Calculated properties

According to r2SCAN, BaSc₂Si₃O₁₀ (space group No. 11) has a m_h* (14° from a) of 4.0 m₀, a hole effective mass along b of 7.2 m₀ and a hole effective mass at 14° from the normal to the ab plane of 12 m₀.

At the r2SCAN level, Ti₄RuZn₃ (space group No. 123) shows an electric field gradient V_zz at Ru of -0.95 ×10²¹ V/m², a η of the EFG at Ru of 0.00, an abs(C_Q) for Ru of 10.6 MHz and a highest nuclear quadrupole resonance frequency of ruthenium of 3.17 MHz.

At the r²SCAN+rVV10 level, Ag₃Sn₃Se₈ (space group No. 166) shows a ħω_p of 1.31 eV, a √⟨v_F²⟩ of 1.78 ×10⁵ m/s, a λ × ρ_0 of 58.3 ×10⁻¹⁶ Ω m², a minimum plasma frequency of 1.28 eV, a maximum plasma frequency of 1.32 eV and a ρ × λ (best axis) of 56.5 ×10⁻¹⁶ Ω m².

At the r2SCAN level, KLuP₂O₇ (space group No. 14) shows an elastic stiffness C11 of 49.1 GPa, an elastic stiffness C12 of 21.6 GPa, an elastic stiffness C13 of 17.7 GPa, an elastic stiffness C22 of 94.3 GPa, an elastic stiffness C23 of 14.9 GPa and an elastic stiffness C33 of 102 GPa.

According to HSE06, Na(ClO₂)F₂ (space group No. 63) has a computed E_gap of 4.98 eV.

According to r2SCAN, Sr₂MgRh₄Sn₃ (space group No. 115) (remark: metallic, and in good metals electrons carry most of the heat) has a B/G of 2.99, a compressional wave velocity of 4.30 km/s, a transverse sound velocity of 2.07 km/s, a mean acoustic wave velocity of 2.33 km/s, a Debye temperature of 248 K and a κ_min of 0.60 W/(m·K).

According to HSE06, CaNi₂O₄ (space group No. 13) has a computed lowest direct bandgap of 2.24 eV.

At the r2SCAN level, SrAl₄O₇ (space group No. 31) shows a DOS effective mass m_d* of the conduction band of 0.43 m₀, an effective density of states for electrons at room temperature of 7.1e+18 cm^-3, an energy offset of the second conduction band from the first of 1.03 eV, an effective hole mass of 8.2 m₀, a density of states effective mass of holes of 9.6 m₀ and an effective valence band density of states (300 K) of 7.5e+20 cm^-3.

At the r2SCAN level, Ti₂MoFe₅B₂ (space group No. 127) shows a net magnetic moment μ of 0.00 μ_B/atom.

At the r2SCAN level, Na₄Pu₃HfS₈ (space group No. 166) shows an electric field gradient V_zz at Hf of -1.64 ×10²¹ V/m², a η of the EFG at Hf of 0.00, an abs(C_Q) for Hf of 133 MHz and a highest nuclear quadrupole resonance frequency of hafnium of 28.6 MHz.

According to HSE06, CaNb2O4 (space group Pbcm) has a computed E_gap of 2.09 eV.

According to r²SCAN+rVV10, C₂₂H₂₀Ag₂F₆N₄O₆S₂ (space group No. 2) has a ⟨V_Bader⟩(F) of 14.8 Å^3.

At the r2SCAN level, HfMnAs2 (space group P-6m2) shows a computed E_gap of 0.00 eV.

At the r2SCAN level, BaCrCuAs₂ (space group No. 119) shows a volume per atom of 22.1 Å³ per atom.

At the r2SCAN level, Y2AuAl (space group P4/mmm) shows a bare intraband plasma frequency ħω_p of 4.20 eV, a minimum unscreened plasma energy over polarizations of 4.00 eV, a first (lowest) plasmon energy of 12.82 eV, a negative of the ratio of the real to the imaginary part of the permittivity at 633 nm of 0.22, a total solar absorptance of an opaque surface of 43 % and a luminous transmittance T_lum for a 10 nm thin film of 26 %.

At the r²SCAN+rVV10 level, C₅H₁₀ErNO₈ (space group No. 4) shows an electron effective mass along a direction 2° from [100] of 4.5 m₀, an electron effective mass m_e* along the b direction of 8.5 m₀ and an electron effective mass m_e* at 2° from the (001) normal of 22 m₀.